Simulation summary

hydroxylated α-Al2O3(0001) with 15.3 bridging OH/nm², reaction O-H* + TiCl4 → O-TiCl3* + HCl (first ligand exchange), lateral cell area of 1.37 nm² by r2SCAN+rVV10 (remark: not checked against measurements) -> energy of adsorption before reaction, with negative values for bound states -1.00 eV, ΔE_rxn from the separated reactants to the separated products -0.28 eV, reaction energy from separated reactants to separated products, best site found -1.33 eV, reaction energy ΔE, separated reactants → adsorbed products (before desorption) -0.85 eV, E_des of the gaseous product 0.57 eV
monoclinic HfO2 (P21/c), As on O's site, charge +2, spin 1/2, on the O site with 3 Hf at a mean 2.08 Å, about C1 symmetry by DD-PBE0 on HSE06 geometries (remark: this charge is never the stable one) -> total spin population on the As atoms 0.51 electrons, total spin population on the Hf atoms 0.16 electrons, total spin population on the O atoms 0.33 electrons
OH-terminated amorphous SiO2 (4.1 OH nm⁻²), reaction O-[C3H9Si]* + Mo(NtBu)2(NMe2)2 → O-Mo(NtBu)2(NMe2)* + [C3H9Si]NMe2 (Mo(NtBu)2(NMe2)2 = bis(tert-butylimido)bis(dimethylamido)molybdenum) at a full inhibitor layer of (dimethylamino)trimethylsilane (bound by SiMe3(NMe2) + H* → SiC3H9* + C2H7N; 2.8 per nm²), slab cell with a surface area of 1.45 nm² by optB88-vdW//r2SCAN+rVV10 (remark: not checked against measurements; one patch of a glass that a learned potential made; the slab has a lower form) -> reaction energy from the separated reactants to the adsorbed products 0.95 eV, ΔE_rxn (separated reactants → separated products) -0.04 eV
Si (Fd-3m), decohesion at a (111) layer of interstitial nitrogen atoms, 1.95 N atoms/nm² (1 per 4 primitive surface cells), charge-neutral supercell, cleaved between atomic layers 2.36 Å apart by r²SCAN (remark: on a k-mesh that may miss the band edges) -> calculated band gap at a rigid opening of 0.25 Å 0.10 eV, calculated band gap at a rigid opening of 0.45 Å 0.00 eV, calculated band gap at a rigid opening of 0.65 Å 0.00 eV, calculated band gap at a rigid opening of 0.9 Å 0.09 eV, calculated band gap at a rigid opening of 1.4 Å 0.00 eV, calculated band gap at a rigid opening of 2.2 Å 0.07 eV
amorphous InGaZnO4 with a surface OH density of 6.9 nm⁻², Cl atom (bonded to Si; accepting an H bond from O; one of 3 alike) of intact adsorbed SiCl4, areal coverage of 0.86 per square nanometer by PBEsol ΔSCF on r2SCAN+rVV10 geometries (remark: its lab check passed, but had no case like this; one small patch, and a learned potential made the glass; the surface is metastable, as it has a lower form; at best metastable, as a reacted form is lower) -> chlorine 2p3/2 ionisation energy referred to the adsorbate-free surface's vacuum level after calibration against a single measured line 203.68 eV
B- and P-doped silica glass with B:P:Si = 3:2:14 (simulated as Si28B6P4O75), reaction Si-O + HF → Si-F + H-O of one molecule with one Si-O bond, one scissile bond of 1.6 Å selected for a low-lying transition state, with 4 O around the target Si and 2 Si around the leaving O, whose other bond is at 138° to it by r2SCAN+rVV10 (remark: not checked against measurements; the glass is a bond-switching model) -> energy of the pre-reaction complex relative to the gas-phase molecule and the bare glass -0.41 eV
SiH2F2 adsorbed on Si-terminated Mo3Si(110) by detailed balance with unit sticking on RPBE//rev-vdW-DF2 (remark: the same calculation in rev-vdW-DF2 missed its lab check on binding energies) -> log10 of the desorption rate constant in s⁻¹ at 200 °C 8.4, log10 of the desorption rate constant in s⁻¹ at 300 °C 9.9, log10 of the desorption rate constant in s⁻¹ at 400 °C 10.9
Ge wet-etch step modeled by Ge-Ge cleavage of the GeF3-GeH3 cluster with F⁻(aq), extra explicit waters: 3, etchant: 1 M, mechanism: associative by ωB97M-V/SMD//B3LYP-D4 (remark: this method missed its lab check) -> complexation free energy at 25 °C (reactant complex minus separated reactants) 36.4 kJ/mol, relative free energy ΔG of the adduct IM1 at 25 °C (separated reactants taken as zero) -9.5 kJ/mol, ΔG(separated reactants → transition state 2) for forming the Ge–O bond at 25 °C 6.4 kJ/mol, second-intermediate free energy referenced to the free reactants (adduct, 25 °C) 2.1 kJ/mol, Gibbs energy of the third transition state relative to the separated reactants (Ge-Ge breaks and H transfer, 25 °C) 135.7 kJ/mol, G_rel of intermediate 3 (bond cleaved, new substituent on the central atom, 25 °C, zero at isolated reactants) 127.8 kJ/mol
C_i near the SiO2/4H-SiC interface, polar (0001) and (000-1) faces, 0.6 Å into the amorphous SiO2 from interface 2, the C face, (000-1), of 4H-SiC against SiO2, bonded to 1 C + 2 O at charge +2, bonded to 1 C + 1 H + 1 O + 1 Si at charge -2, Fermi level at the VBM of 4H-SiC, against graphite by r²SCAN (remark: one site in one model; not checked against measurements) -> formation energy of the defect with charge q = +2 1.81 eV
the reaction N2H4* + Cl* → NH2NH* + HCl* on Mo(110) precovered with 8.9 Cl per nm², 1.12 nm² cell by r2SCAN+rVV10//rev-vdW-DF2 (remark: the same calculation in rev-vdW-DF2 missed its lab check on clean surfaces' barriers; the layer rearranges into a higher form than its reference, and a lower one may exist; the barrier may be too high, as the path starts above the reactants' lowest state) -> activation energy relative to the separately adsorbed reactants 0.85 eV, reverse E_a relative to isolated adsorbed products 0.62 eV
4H-SiC (P63mc), P on Si's site next to interstitial H, 4H polytype, charge +1, spin 1/2, on the hexagonal site of Si, about C3v symmetry, nucleus: Si with 4 C at 1.86 to 1.93 Å, 2.65 Å from the atom with the most spin, mean of 3 alike by HSE (remark: this charge is never the stable one) -> N↑ − N↓ in the atom's Voronoi cell 0.034 electrons, net s-electron spin within the atom's projector augmented-wave sphere 0.005 electrons, d-projected spin magnetization within the atom's PAW sphere 0.010 electrons
gas-phase dissociative electron attachment e⁻ + TaF5(NMe3) → TaF4(NMe3) + F⁻ by PBE0-D3(BJ)//ωB97X-D3(BJ) (remark: not checked against measurements) -> 0 K thermochemical threshold energy 2.88 eV
MgO (Fm-3m), interstitial O, charge 0, atom: O with 1 O at 1.43 Å and 3 Mg at 1.92 Å, part of the defect by HSE06 ΔSCF on r2SCAN geometries (remark: such values missed their lab check) -> O 1s binding energy shift with respect to the pristine bulk 2.11 eV